First-principles data

1. bare (111)-oriented nickel surface, ordered monolayer of the amine C8H19N (R-NH2 → RNH2*, R = octyl), 5.5 molecules/nm², 2 per cell: optB88-vdW on rev-vdW-DF2 geometries (remark: not checked against measurements; noisy by about 0.05 eV) WF of the uncoated surface 5.39 eV
2. bare (100)-oriented copper surface, ordered monolayer of the phosphonic acid C11H23O3P (R-PO(OH)2 → RPO3H* + ½ H2, R = undec-10-enyl), 3.94 molecules/nm², 1 per cell: optB88-vdW on rev-vdW-DF2 geometries (remark: not checked against measurements; noisy by about 0.05 eV) WF of the uncoated surface 4.84 eV
3. bare (111)-oriented aluminum surface, ordered monolayer of the amine C6H7N (R-NH2 → RNH2*, R = phenyl), 4.15 molecules/nm², 2 per cell: optB88-vdW on rev-vdW-DF2 geometries (remark: not checked against measurements; noisy by about 0.05 eV) WF of the uncoated surface 4.21 eV
4. bare (111)-oriented iridium surface, ordered monolayer of the phosphonic acid C10H6F17O3P (R-PO(OH)2 → RPO3H* + ½ H2, R = 1H,1H,2H,2H-perfluorodecyl), 2.24 molecules/nm², 1 per cell: r²SCAN+rVV10 on rev-vdW-DF2 geometries (remark: not checked against measurements) WF of the uncoated surface 5.64 eV
5. bare Au(111), ordered monolayer of the phosphonic acid C10H6F17O3P (R-PO(OH)2 → RPO3* + H2, R = 1H,1H,2H,2H-perfluorodecyl), 2.29 molecules per nm², 1 per cell: optB88-vdW on rev-vdW-DF2 geometries (remark: not checked against measurements; noisy by about 0.05 eV; without the herringbone reconstruction) WF of the uncoated surface 5.50 eV
6. clean tetragonal W2N(001) with the β-Mo2N structure, ordered monolayer of the carboxylic acid C19H38O2 (R-COOH → RCOO* + ½ H2, R = octadecyl), 3.64 molecules/nm², 2 per cell: BEEF-vdW on rev-vdW-DF2 geometries (remark: not checked against measurements) WF of the uncoated surface 4.18 eV
7. bare WC(0001), ending in W, ordered monolayer of the phosphonic acid C18H39O3P (R-PO(OH)2 → RPO3H* + ½ H2, R = octadecyl), 3.42 molecules per nm², 1 per cell: optB88-vdW on rev-vdW-DF2 geometries (remark: not checked against measurements; noisy by about 0.05 eV) WF of the uncoated surface 5.07 eV
8. bare RuO2(110) surface, ordered monolayer of the thiol C6H6S (R-SH → RS* + H*, R = phenyl, H* on a surface anion), 2.55 molecules/nm², 1 per cell: BEEF-vdW on rev-vdW-DF2 geometries (remark: not checked against measurements; r2SCAN+rVV10's magnetism here may be an artefact) WF of the uncoated surface 5.78 eV
9. bare CoSi2(111), ending in a Si-Co-Si trilayer, ordered monolayer of the thiol C12H26S (R-SH → RS* + ½ H2, R = dodecyl), 3.28 molecules/nm², 2 per cell: optB88-vdW on rev-vdW-DF2 geometries (remark: not checked against measurements; noisy by about 0.05 eV) WF of the uncoated surface 5.32 eV
10. bare θ-TaN(0001), ending in Ta, ordered monolayer of the amine C8H19N (R-NH2 → RNH2*, R = octyl), 5.38 molecules per nm², 2 per cell: optB88-vdW on rev-vdW-DF2 geometries (remark: not checked against measurements; noisy by about 0.05 eV) WF of the uncoated surface 5.27 eV
11. bare (110)-oriented tantalum surface, ordered monolayer of the carboxylic acid C7H6O2 (R-COOH → RCOO* + ½ H2, R = phenyl), 3.72 molecules/nm², 2 per cell: optB88-vdW on rev-vdW-DF2 geometries (remark: not checked against measurements; noisy by about 0.05 eV) WF of the uncoated surface 4.99 eV